Simulation summary

| Formula | Symmetry | Theory | Enthalpy of formation [eV/atom] |
|---|---|---|---|
| Sr2ThC6 | P-1 | r²SCAN+rVV10 | -0.19 |
| TlAuAc | F$\bar{4}$3m | r²SCAN | -0.63 |